Compound, Method, Onset of direct absorption at 1 per μm [eV], Theoretical onset above band gap [eV], Onset of direct absorption at 10 per μm [eV], Direct absorption at 589 nm [per μm], Efficiency of an ideal solar cell 0.5 μm thick by direct absorption [%]
4H-cadmium bromide, r²SCAN+rVV10 shifted to the HSE06 gap, 4.25, 0.19, 4.97, 0.00, 0.0